Computed values

compound & case & theory & remark & result \\
\hline
clean RuAl(110) slab & surface Ru atom (bonded to 6 Al and 4 Ru, and to 2 C and Ru of the adsorbate; 0.3 Å above the adsorbate-free surface's top heavy atom; one of 2 alike) beside intact adsorbed (2,4-dimethylpentadienyl)(ethylcyclopentadienyl)ruthenium, surface concentration Γ = 1.00 nm⁻² & r2SCAN ΔSCF on r2SCAN+rVV10 geometries & its lab check passed, but had no case like this; partly dissociated, with a bond stretched by over 18%; its calibration, in a metal, may not carry over & BE(Ru 3d5/2) relative to the Fermi edge with single-line experimental calibration 279.22 eV \\
1 ML H(fcc)/Ru(0001) & surface Ru atom (bonded to 3 H and 9 Ru, and to Cl of the adsorbate; 0.1 Å above the adsorbate-free surface's top heavy atom) beside reacted Cl2 (split into 2 × Cl (on Ru)), surface concentration Γ = 0.99 nm⁻² & r2SCAN ΔSCF on r2SCAN+rVV10 geometries & other products may be lower & BE(Ru 3d5/2) relative to the Fermi edge with single-line experimental calibration 280.00 eV; Ru 3d5/2 core-level shift with respect to the substrate line 0.00 eV; initial-state contribution to the Ru 3d5/2 core-level shift relative to the substrate peak 0.07 eV; final-state term of ΔE$_B$(Ru 3d5/2) relative to the substrate peak -0.07 eV \\